DFT results

With r²SCAN+rVV10, we obtain for the reaction SiHCl3(g) → SiCl3* + H* (dissociative adsorption) at two neighbouring atoms of a step's edge (bare C and bare C) on bilayer-stepped 4H-SiC(0001), otherwise H-saturated (lateral cell area of 2.62 nm²) a d_Si-C (new bond, final state) of 1.91 Å and a d_H-C (new bond, final state) of 1.10 Å.